Q: What does DFT (r2SCAN) give for tetragonal ruthenium dioxide in P4_2/mnm (rutile-type structure, in tension along [100], other stresses relaxed) (remark: run without spin, though a magnetic state lies lower at the highest stress)?
A: The d(Ru–O) of the most stretched bond at tensile strain ε = 12.5% is 1.982 Å and the d(Ru–O) of the most stretched bond at tensile strain ε = 15% is 1.998 Å.